DFT results

Calculations on Sc3SbTe2 [No. 164] with r2SCAN+rVV10 yield a compression modulus of 69 GPa.

With r2SCAN meta-GGA, we obtain for La3Cu3Sb4 [No. 220] a compression modulus of 74 GPa.